Simulation summary

the reaction CH2NH* → CH2* + NH* on Mo(111) | rev-vdW-DF2 (remark: not checked against measurements) | ΔE_rxn (species adsorbed separately): -0.45 eV
amorphous Al₂O₃ surface with an OH density of 7.2 nm⁻², reaction Mo(CO)6 → Mo(CO)5* + CO at a full inhibitor layer of butylamine (bound by BuNH2 + OH* → C4H10N* + H2O; 3.6 per nm²), less one molecule per cell,, A = 1.11 nm² per cell | ωB97M-V//r²SCAN+rVV10 (remark: not checked against measurements; one patch of a glass that a learned potential made; the slab has a lower form) | energy of the adsorbed products relative to the separated reactants: 0.23 eV
a-Si₃N₄ with 4.3 NH₂/nm² and 4.3 NH/nm², reaction N-H* + Ru(EtCp)2 → N-Ru(EtCp)* + EtCpH (Ru(EtCp)2 = bis(ethylcyclopentadienyl)ruthenium) at a full inhibitor layer of trichloro(propyl)silane (bound by Si(nPr)Cl3 + H* → SiC3H7Cl2* + HCl; 2.6 per nm²), A = 1.16 nm² per cell | rev-vdW-DF2//r²SCAN+rVV10 (remark: not checked against measurements; its edge-sharing tetrahedra may be unusually reactive; one patch of a glass that a learned potential made; the slab has a lower form) | energy of the adsorbed products relative to the separated reactants: 2.14 eV | energy of the separated products relative to the separated reactants: 2.30 eV
reaction Ni(EtCp)2* + H* → Ni(EtCp)* + EtCpH* on Al/Ni-terminated NiAl(110), EtCpH: 1-ethylcyclopentadiene | r²SCAN+rVV10//rev-vdW-DF2 (remark: this method puts whole depositions too far uphill) | ΔE_rxn (species adsorbed separately): -1.28 eV
NbF₂(ads) → NbF(ads) + F(ads) on Si-terminated NbSi₂(10-12) | optB88-vdW//rev-vdW-DF2 (remark: this method puts whole depositions too far uphill; the surface itself rearranges) | ΔE_rxn (species adsorbed separately): -0.29 eV
F-terminated m-HfO₂(-111) (18.3 F nm⁻²), ligand transfer F* + Si(CH3)4 → CH3* + SiF(CH3)3, which hands CH3 to a top Hf atom (originally bonded to 5 F and 3 O), surface area of 1.31 nm² per cell | RPBE//r²SCAN+rVV10 (remark: not checked against measurements; other bonds change too; the starting site has a lower form; the surface is metastable, as it has a lower form) | E(adsorbed products) − E(separated reactants): 2.15 eV
amorphous SiO₂ surface with an OH density of 4.1 nm⁻², reaction O-[C3H9Si]* + Si2Cl6 → O-Si(SiCl3)Cl2* + [C3H9Si]Cl at a full inhibitor layer of (dimethylamino)trimethylsilane (bound by SiMe3(NMe2) + H* → SiC3H9* + C2H7N; 2.8 per nm²), less one molecule per cell,, A = 1.45 nm² per cell | r²SCAN+rVV10 (remark: not checked against measurements; one patch of a glass that a learned potential made; the slab has a lower form) | energy of the adsorbed products relative to the separated reactants: 0.21 eV | energy of the separated products relative to the separated reactants: 0.12 eV
the reaction CNH* → NH* + C* on Si-terminated NiSi2(111) | rev-vdW-DF2 (remark: not checked against measurements) | ΔE_rxn (species adsorbed separately): 0.96 eV
Ta(HI)(NH)I₂* dissociation into Ta(NH)I₂* + HI* on the nitrogen-terminated (10-11) surface of ε-TaN | optB88-vdW//rev-vdW-DF2 (remark: this method puts whole depositions too far uphill) | ΔE_rxn (species adsorbed separately): -1.03 eV
reaction Si₂H₆* + Br* → SiH₃SiH₂* + HBr* on Si-terminated TaSi₂(10-12) | RPBE//rev-vdW-DF2 (remark: not checked against measurements; an adsorbate has partly split) | ΔE_rxn (species adsorbed separately): 0.92 eV
bare (110) face of tungsten, reaction OctSH → C8H17S* + H* (by S-H scission; OctSH = 1-octanethiol), A = 1.48 nm² per cell | rev-vdW-DF2//r²SCAN+rVV10 (remark: not checked against measurements) | energy of the adsorbed products relative to the separated reactants: -3.70 eV
bare Cu(111), reaction [C6H5S]* + RuO4 → [C6H5S]ORuO3* at a full inhibitor layer of benzenethiol (bound by PhSH → C6H5S* + ½ H2; 5.4 per nm²), less one molecule per cell,, 1.48 nm² cell | optB88-vdW//r²SCAN+rVV10 (remark: not checked against measurements) | energy of the adsorbed products relative to the separated reactants: -1.52 eV
the reaction RuO(C6H6)* → RuO* + C6H6* on Ru(10-15) | optB88-vdW//rev-vdW-DF2 (remark: this method puts whole depositions too far uphill; a bond is so stretched that an adsorbate may be little more than its pieces) | ΔE_rxn (species adsorbed separately): -0.38 eV
Nb(110) with a terrace Br coverage of 3.3 nm⁻², etch step *NbBr3 + *Br → NbBr4(g) (the Nb is an adatom, and takes Br from the terrace), surface area of 1.23 nm² per cell | RPBE//r²SCAN+rVV10 (remark: not checked against measurements) | ΔE_rxn with the product adsorbed in its lowest-energy form found: 0.08 eV
the reaction HCN* → CH* + N* on Mo/N-terminated β-Mo2N(001) | RPBE//rev-vdW-DF2 (remark: not checked against measurements) | ΔE_rxn (species adsorbed separately): -0.91 eV
bond scission in SiH₃SiH₂SiH₂* to give SiH₂SiH₂* and SiH₃* on ZrSi₂(021) with Si termination (axis convention c < a < b) | RPBE//rev-vdW-DF2 (remark: not checked against measurements) | ΔE_rxn (species adsorbed separately): -1.46 eV
F/Si(100)-(2×1) with F-Si-Si-F dimers, etch step (*Si)2(*SiF)CF → the surface without it + CF2(g) (CF2 leaving, with its neighbour's F; C in place of the reacting Si atom), simulation cell of 1.18 nm² | rev-vdW-DF2//r²SCAN+rVV10 (remark: r2SCAN+rVV10 missed its lab check on desorption; for the first to leave a perfect terrace) | reaction energy for infinitely separated products: 5.97 eV
otherwise uncovered silicon (001) surface with 2×1 periodicity, reaction CH3* + H* → CH4(g) (recombinative desorption) at neighbouring atoms of two dimers in one row (Si-CH3 and Ge-H), A = 2.36 nm² per surface cell | RPBE//r²SCAN+rVV10 (remark: not checked against measurements) | energy of reaction to the separated products: 0.49 eV | energy of reaction to the adsorbed products (desorption not included): 0.57 eV | desorption energy of the volatile product: -0.08 eV
SiHCl₂(ads) → SiHCl(ads) + Cl(ads) on Si-terminated Mo₅Si₃(110) | optB88-vdW//rev-vdW-DF2 (remark: not checked against measurements) | ΔE_rxn (species adsorbed separately): -0.24 eV
amorphous Hf₂Si₂O₅N₂ network, reaction Si-N + H2O → Si-OH + H-N of one molecule with one Si-N bond, at one 1.78 Å bond picked for a low transition state and for a low product, with the attacked Si bonded to 3 O and 1 N, and the leaving N to 3 Si at angles of 116° and 120° to the bond | rev-vdW-DF2 on r²SCAN+rVV10 geometries (remark: the same calculation in r2SCAN+rVV10 missed its lab check on reaction energies; a learned potential made the glass; the search is unsure in glasses with a metal) | reaction energy relative to the gas-phase molecule and the pristine glass (negative = exothermic): -2.06 eV
amorphous WO3 with 4.1 OH per nm² (a model of tungsten's native oxide), carrying the product of O-H* + MoO2Cl2 → O-MoO2Cl* + HCl, reaction MoO2Cl* + H2 → MoHO2* + HCl, A = 1.46 nm² per cell | rev-vdW-DF2//r²SCAN+rVV10 (remark: not checked against measurements; one patch of a glass that a learned potential made; the precursor's own reaction is doubtful) | energy of the adsorbed products relative to the separated reactants: 1.02 eV | energy of the separated products relative to the separated reactants: 1.29 eV | ΔE_r for non-interacting reactants going to non-interacting products, with the surface annealed: 1.14 eV | ΔE_des (gaseous product): 0.27 eV
C₂H₂(ads) → CHC(ads) + H(ads) on HfN(100) with mixed Hf/N termination | RPBE//rev-vdW-DF2 (remark: not checked against measurements; the program warned about an electronic state) | ΔE_rxn (species adsorbed separately): 0.09 eV
*HfI₂ + *H → *HfI + *HI over Si-terminated HfSi(210) (cell axes b < c < a) | RPBE//rev-vdW-DF2 (remark: this method puts whole depositions too far uphill) | ΔE_rxn (species adsorbed separately): 2.20 eV
SiF₂I* → SiF₂* + I* on the Si-terminated tetragonal WSi₂(112) surface | RPBE//rev-vdW-DF2 (remark: not checked against measurements) | ΔE_rxn (species adsorbed separately): -0.24 eV